Computed values

sublimation 1/2 Ga2(C7H17N2O)2(Me)4(s) → GaC9H23N2O(g) (C7H17N2O has SMILES CN(C)CC([O-])CN(C)C), molecular crystal, space group P$\bar{1}$, 1 formula unit per primitive cell, hypothetical structure derived from the In analogue, idealized ordered version of a disordered crystal by PBE0-D4//rev-vdW-DF2 (remark: the same calculation in rev-vdW-DF2 missed its lab check on differences between like compounds) → Δ$_{sub}$H at 298 K 104.2 kJ mol⁻¹
solid C9H27B3N6 (SMILES CN(C)B1N(C)B(N(C)C)N(C)B(N(C)C)N1C), molecular crystal, space group P-1, 2 formula units per primitive cell by rev-vdW-DF2 (remark: this method missed its lab check on differences between like compounds; this functional's sublimation energies depend on the pseudopotentials) → Δ$_{sub}$H at 298 K 115.0 kJ mol⁻¹